Computed values

With the study of a defect in HSE06 (on r2SCAN's structures), we obtain for Ca_{Li} in LiMgH₃ in R3c a donor ionisation energy E_C − E_D calculated with HSE06 of 0.34 eV and a HSE06 ionization energy of the deepest defect level, measured from the nearer band edge of 0.34 eV. Calculations on Hᵢ in Li₄CuCl₅ in I4/m with the study of a defect in HSE06 (on r2SCAN+rVV10's structures) yield a donor ionisation energy E_C − E_D calculated with HSE06 of 3.05 eV, a defect acceptor ionization energy E_A − E_V calculated with HSE06 of 1.21 eV and a HSE06 ionization energy of the deepest defect level, measured from the nearer band edge of 1.21 eV. With the study of a defect in HSE06 (on r2SCAN+rVV10's structures), we obtain for Hᵢ in Cs₃Ir₂Br₉ in P3̄m1 a donor ionisation energy E_C − E_D calculated with HSE06 of 1.20 eV, a defect acceptor ionization energy E_A − E_V calculated with HSE06 of 0.94 eV and a HSE06 ionization energy of the deepest defect level, measured from the nearer band edge of 0.88 eV. Calculations on Hᵢ in Sr₃Sb₂O₃ in P6₃ with the study of a defect in HSE06 (on r2SCAN's structures) yield a donor ionisation energy E_C − E_D calculated with HSE06 of 1.01 eV, a defect acceptor ionization energy E_A − E_V calculated with HSE06 of 1.28 eV and a HSE06 ionization energy of the deepest defect level, measured from the nearer band edge of 1.01 eV. With the study of a defect in HSE06 (on r2SCAN's structures), we obtain for Hᵢ in BaCu₂S₂ in C2/m a donor ionisation energy E_C − E_D calculated with HSE06 of 1.12 eV, a defect acceptor ionization energy E_A − E_V calculated with HSE06 of 0.56 eV and a HSE06 ionization energy of the deepest defect level, measured from the nearer band edge of 0.56 eV. With the study of a defect in HSE06 (on r2SCAN+rVV10's structures), we obtain for Hᵢ in SrThI₆ in P3̄1c a donor ionisation energy E_C − E_D calculated with HSE06 of 2.12 eV, a defect acceptor ionization energy E_A − E_V calculated with HSE06 of 1.96 eV and a HSE06 ionization energy of the deepest defect level, measured from the nearer band edge of 1.96 eV. With the study of a defect in HSE06 (on r2SCAN's structures), we obtain for interstitial H in CdIr2Se4 in Fd-3m a donor ionisation energy E_C − E_D calculated with HSE06 of 0.57 eV, a defect acceptor ionization energy E_A − E_V calculated with HSE06 of 1.10 eV and a HSE06 ionization energy of the deepest defect level, measured from the nearer band edge of 0.57 eV. With the study of a defect in HSE06 (on r2SCAN+rVV10's structures), we obtain for Hᵢ in Cu₂Hg₃Cl₈ in R3̄m a donor ionisation energy E_C − E_D calculated with HSE06 of 0.24 eV, a defect acceptor ionization energy E_A − E_V calculated with HSE06 of 1.61 eV and a HSE06 ionization energy of the deepest defect level, measured from the nearer band edge of 0.24 eV.